DFT results

Compound & System & Functional & Remark & Thermodynamic charge-state transition energy (+1/-1) measured from the valence band top of amorphous Al$_2$O$_3$ [eV] \\
\hline
interstitial-type H defect near the boundary of non-crystalline Al$_2$O$_3$ on non-crystalline SiO$_2$ & 2.6 Å into the amorphous Al2O3 from interface 1, bonded to 1 O at charge +1, bonded to 2 Al at charge -1 & TASK & one site in one model; its depth differs with its charge; the same calculation in HSE06 missed its lab check & 2.87 \\